* LaAsO [Cmcm], gap: HSE06: r²SCAN, with independent particles thickness needed to block 193 nm light to OD 3 56 nm, film n at 193 nm 2.09, 193 nm k value of the film 1.88
* Hf5Ge3C [P63/mcm], gap: HSE06: r²SCAN, with independent particles thickness needed to block 193 nm light to OD 3 42 nm, film n at 193 nm 1.96, 193 nm k value of the film 2.49
* palladium platinum gold oxide Pd19Pt2Au6O30 [Immm], gap: HSE06: r²SCAN, with independent particles thickness needed to block 193 nm light to OD 3 73 nm, film n at 193 nm 1.96, 193 nm k value of the film 1.46
* La2Pd11Ga3Th4O10 [Cmcm], gap: HSE06: r²SCAN, with independent particles thickness needed to block 193 nm light to OD 3 94 nm, film n at 193 nm 2.17, 193 nm k value of the film 1.11
* tungsten molybdenum rhenium carbide W5Mo4Re3C12 [Amm2], gap: HSE06: r²SCAN, with independent particles thickness needed to block 193 nm light to OD 3 44 nm, film n at 193 nm 2.93, 193 nm k value of the film 2.30
* Co4PtGa5 intermetallic [R-3m], gap: HSE06: r²SCAN, with independent particles thickness needed to block 193 nm light to OD 3 40 nm, film n at 193 nm 2.44, 193 nm k value of the film 2.57
* Hf2TiPt3Zn3 intermetallic [P63/mmc], gap: HSE06: r²SCAN, with independent particles thickness needed to block 193 nm light to OD 3 55 nm, film n at 193 nm 1.81, 193 nm k value of the film 1.96